First-principles data

Crystal & Case & Theory & Remark & Result \\
\hline
α-cristobalite SiO2(101) with a single-silanol density of 4.9 nm⁻² & band of the rock of CH3 bonded to C (the 2nd highest in wavenumber of 4 such; 4 modes per cell) at the reacting site after the step O-H* + Mo(NtBu)2(NMe2)2 → O-Mo(NtBu)2(NMe2)* + HNMe2, slab model with a cell area of 1.6 nm² & r2SCAN+rVV10 & the product may have lower forms & contrib. of named motion to band 77 % \\
InGaZnO4 with an amorphous structure & O atom (bonded to 2 Ga and 1 Zn; to 2 Ga and 2 Zn without the defect; 2.74 Å from the defect) at an O vacancy holding two H (charge 0; as two H on metals; the missing O was bonded to 1 In and 2 Ga; nearest metals Ga at 2.0 Å, Ga at 2.0 Å, In at 2.4 Å, Zn at 2.9 Å and Zn at 3.0 Å) & r2SCAN & such values missed their lab check; a learned potential made the glass & ¹⁷O NMR quadrupolar coupling parameter C_Q 3.55 MHz; quadrupole asymmetry parameter η 0.41 \\
CH3C(CH2)C(CH2)(CH3)O* on Ru(0001) & - & rev-vdW-DF2 & - & shortest interfacial C–Ru bond, adsorbate C to surface Ru 2.14 angstrom; shortest interfacial O–Ru bond, adsorbate O to surface Ru 1.96 angstrom; longest carbon-carbon bond length in the adsorbate 1.55 angstrom; C–O bond length in the adsorbate 1.42 angstrom \\